Formula & Symmetry & System & Theory & Remark & Surface formation energy [J/m²] \\
\hline
CsCl-type iron rhodium & - & (110)-oriented surface, 8.4 Å film & DFT (LDA) & doubtful: it includes the strain energy of another functional's geometry & 2.44 \\
CaZnBiF & P4/nmm & (100)-oriented surface, 6.3 Å film & r2SCAN+SOC & doubtful: it includes the strain energy of another functional's geometry & 0.49 \\
RuNi & R-3m & (10-10)-oriented surface, 6.0 Å film & SevenNet-0 (machine-learned potential) & - & 2.35 \\
L11 PtCo & R-3m & (11-20) surface, 4.1 Å film & MEAM (force field) & - & 2.20 \\
C16 Al$_{2}$Cu & - & (101)-oriented surface, 11.3 Å film & EAM (force field) & - & 1.22 \\
InGaPAs & R3m & (11-20)-oriented surface, 4.1 Å film & PET-OMat-S+D3(BJ) (machine-learned potential) & - & 0.67 \\
ordered W$_{0.5}$Mo$_{0.5}$ & Cmmm & (010)-oriented surface, 11.1 Å film & PET-OMat-S (machine-learned potential) & - & 3.01 \\
NiTi & P2$_{1}$/m & (010)-oriented surface, 6.0 Å film & DFT (PBEsol) & - & 2.43 \\
RhCo & P6$_{3}$/mmc & (10-10)-oriented surface, 4.6 Å film & DFT (PBE) & - & 1.93 \\
rutile molybdenum dioxide & P4$_{2}$/mnm & (001)-oriented surface, 4.0 Å film & rVV10 & doubtful: it includes the strain energy of another functional's geometry & 1.73 \\
CsKH$_{2}$F$_{4}$ & I422 & (100)-oriented surface, 5.9 Å film & DFT (PBEsol) & doubtful: the cells may differ in a second way, such as a distortion that only some of them made, so their differences needn't come from the stated change & 0.11 \\
PtNiGe2 & Pmc21 & (010) surface, 17.9 Å film & DFT (PBEsol) & - & 1.91 \\
Cs2SnI6 & Fm-3m & (111) surface, 13.3 Å film & PBEsol+D3(BJ) & doubtful: it includes the strain energy of another functional's geometry & 0.20 \\
ordered PbS$_{0.5}$Se$_{0.5}$ & R-3m & (11-20)-oriented surface, 4.3 Å film & PET-OMAD-S (machine-learned potential) & - & 0.26 \\
In$_{2}$GaP$_{2}$As & Imm2 & (100)-oriented surface, 8.2 Å film & r2SCAN+D3(BJ) & doubtful: it includes the strain energy of another functional's geometry & 0.81 \\
AlB$_{2}$P$_{3}$ & Cmc2$_{1}$ & (110)-oriented surface, 5.2 Å film & DFT (PBE) & - & 1.13 \\
delafossite silver indium oxide & - & (10-10)-oriented surface, 5.8 Å film & DFT (PBE) & - & 1.02 \\
W2MoSi6 & C2/m & (100) surface, 11.7 Å film & CHGNet 0.3.0 (machine-learned potential) & - & 0.63 \\
B2 CoFe & Pm-3m & (110)-oriented surface, 6.0 Å film & DFT (r2SCAN) & - & 2.72 \\
NbMo$_{2}$ & Fmmm & (010)-oriented surface, 9.0 Å film & DFT (PBE) & doubtful: it includes the strain energy of another functional's geometry & 2.58 \\
GaBP$_{2}$ & P3m1 & (11-20)-oriented surface, 5.3 Å film & PET-MAD-S 1.6 (machine-learned potential) & - & 0.80 \\
HfTiGe$_{2}$Si$_{2}$ & C2 & (100)-oriented surface, 4.4 Å film & PET-MAD-S 1.6 (machine-learned potential) & - & 1.30 \\
TiGeSi & C2/c & (001)-oriented surface, 8.7 Å film & RPBE & doubtful: it includes the strain energy of another functional's geometry & 1.47 \\
Si$_{3}$As$_{3}$N & P6$_{3}$/m & (0001)-oriented surface, 7.7 Å film & DFT (r2SCAN) & - & 0.47 \\